r2SCAN+rVV10 predicts that wurtzite GaN with 4.17% Zn and 4.17% Ti on the cation sublattice (no applied stress, one quasirandom Ga₄₄Zn₂Ti₂N₄₈ supercell, lowest-energy route found for polarity inversion of 48 f.u., path unconstrained) (remark: not checked against measurements) has a transition-state energy for polarization switching, relative to the initial polar state of 118.2 meV per formula unit.
ωB97M-V//ωB97X-D3(BJ) predicts that gaseous ReI4 (name: rhenium tetraiodide) (remark: not checked against measurements; unsure, as CCSD(T) disagrees) has a vertical ionization potential of 7.87 eV.
optB88-vdW gives adsorbed WOCl₄ on the clean (001) surface of C54-TiSi₂ (non-dissociative adsorption, θ = 0.64 nm⁻²) (remark: not checked against measurements; the thin slab distorts; the surface is metastable, as it has a lower form) an E_slab+ads − E_slab − E_ads,free of -5.63 eV.
harmonic transition-state theory on RPBE//rev-vdW-DF2 gives the reaction Cu(P(CH3)3)(acac)* → Cu(P(CH3)3)* + acac* on Cu(111) (acac: acetylacetonate) a log10(k_rev/s⁻¹) at 300 °C, per site at unit coverages of 9.9 and a log10 of the reactive sticking probability at 300 °C of -11.1.